Simulation summary

At the r2SCAN meta-GGA level, the (011) surface of Zn2NCl (Pna21) shows a surface formation energy of 0.73 J m⁻².